Simulation summary

Calculations on MnZn₂CoSe₄ (No. 111) with MACE-MPA-0 (machine-learned potential) (remark: doubtful: it relaxed to a cell whose proportions differ from the given one's by over 8%) yield a formation energy of -0.42 eV per atom.

Calculations on LaZnGa₃ (No. 107) with AM05 yield a formation energy of -0.54 eV per atom.

Calculations on MoHgInF₆ (No. 149) with mBEEF yield a formation energy of -2.16 eV per atom.

Calculations on PbGe₃ (No. 122) with SevenNet-l3i5 (machine-learned potential) yield a formation energy of 0.14 eV per atom.

Calculations on LiTiTe2 (P-3m1) with r2SCAN yield a formation energy of -0.99 eV per atom.

With PET-OMat-S (machine-learned potential), we obtain for NbSi₃CGe₃ (No. 160) a formation energy of 0.23 eV per atom.

Calculations on Lu6As2PSb3 (C2/m) with r2SCAN yield a formation energy of -1.45 eV per atom.

Calculations on AgCr₄NiSe₈ (No. 216) with PBEsol (remark: doubtful) yield a formation energy of -0.40 eV per atom.

Calculations on Hf₃MoRu₂ (No. 123) with SCAN yield a formation energy of -0.62 eV per atom.

With PBEsol, we obtain for RaSnO₃ (No. 221) a formation energy of -2.21 eV per atom.

Calculations on SrTa₂O₆ (No. 12) with MS-B86bl yield a formation energy of -2.86 eV per atom.

Calculations on Ba2SrSeO6 (Fm-3m) with HSE06 yield a formation energy of -2.14 eV per atom.